Calculated properties

TaTiCo3Cu (#160) / PBEsol / calculated E_gap: 0.00 eV
Na2MnF6 (#162), AFM stacking of FM (11-20) layers / LDA / maximum local spin moment: 2.817 μ_B
YNbSe4 (#15), (100)-plane biaxial strain: +1.5% / r2SCAN / calculated E_gap: 0.24 eV
ScMnCl5 (#15), uudd state / PBEsol / average distance from each atom to its closest neighbor: 2.364 Å
Zr5Si2C3 (#166) / PBEsol / bulk modulus B_0: 172 GPa
KTiCl3 (P63/mmc) / TM / E_form: -1.79 eV/atom
PdAuAgSn2 (#156) / SCAN+rVV10 / density of states within about 0.2 eV of the Fermi energy: 0.293 states/eV per atom
ScGaInBN4 (#6) / PBEsol / average electron effective mass: 0.23 m0
CaCdAs (C2/m), on the lattice of CaZnAs / HSE06 / Debye temperature from elastic wave velocities: 247.8 K
LaTaN2O (P4mm) / SevenNet-l3i5+D3(BJ) (machine-learned potential) / mean atomic volume: 13.5 A^3/atom
TiRuAs (#189), at the lattice parameters of TiFeAs / r2SCAN / density of states within about 0.2 eV of the Fermi energy: 0.644 states/eV per atom
TiNi2Al (Fm-3m) / PBEsol / mean atomic volume: 12.4 A^3/atom